Within HSEsol, the (001) face of tetragonal PtPd4Cu4 (I4/mmm, no. 139) (thickness t = 7.4 Å) is found to have a calculated VBM–CBM gap of 0.00 eV.

Be4Si3CN8 (C2) was studied in HSE06 hybrid DFT, where its calculated VBM–CBM gap equals 4.88 eV.